With MS2, we obtain for hexagonal Pt2Si3 (P63/mmc, no. 194) a density of states N(E) averaged over approximately EF ± 0.4 eV of 0.273 states/eV per atom. With DFT-PBEsol, we obtain for AlGa3P2As2 (I4/mmm) (remark: doubtful: the cell and its end members may not have kept one structure) a mixing energy relative to Al2PAs and Ga2PAs in the P4/mmm structure of 9.024 meV per atom. Calculations on orthorhombic Ti5Pd (100) (Cmmm, no. 65) (d_slab = 6.6 Å) with PET-OMAD-S (machine-learned potential) yield a surface energy of 1.84 J m⁻². Calculations on monoclinic ScInGaAlAs4 (Pm, no. 6) with DFT-PBEsol yield a volume per atom of 25.4 Å³ per atom. Calculations on substitutional K on the Sr site in rhombohedral SrMgPdZn (R3m, no. 160) (substituted fraction x = 1/13) with DFT-HSE06 yield a density of states N(E) averaged over approximately EF ± 0.4 eV of 0.422 states/eV per atom. With DFT-r2SCAN, we obtain for the (101) surface of Ta4W5 (I4/mmm) (9.1 Å film) a surface energy of 3.53 J m⁻². With r2SCAN+D3(BJ), we obtain for trigonal Nb3TeI7 (P3m1, no. 156) a unit-cell edge length a of 7.671 Å, a cell length c of 6.958 Å, a theoretical density of 6.062 g/cc, a mean nearest-neighbour (NN) spacing of 2.809 Å and a mean spacing of neighbouring layers of 6.958 Å. With DFT-r2SCAN, we obtain for orthorhombic Ti4Hf2Ir4Co2Al3Ga (Fmm2, no. 42) an average distance d_avg from Ga to the 13 nearest atoms of 2.806 Å. Calculations on the (001) surface of CoVO4 (C2/m) (5.9 Å film) with PBEsol+SOC yield a total magnetic moment per atom of 0.39 μB per atom. Calculations on a (100) film of MoCo2Pt (approx. thickness 7 Å, Rh instead of the outermost Co) with DFT-PBEsol yield a WF of 5.07 eV. With LDA (VWN), we obtain for a sheet of PuBr3 (Cmcm) (1 layer) a maximum local spin moment of 4.920 μB. Calculations on orthorhombic MgOsO4 (010) (Cmmm, no. 65) (d_slab = 16.2 Å) with rev-vdW-DF2 (remark: doubtful: it includes the strain energy of another functional's geometry) yield a surface energy of 0.88 J m⁻².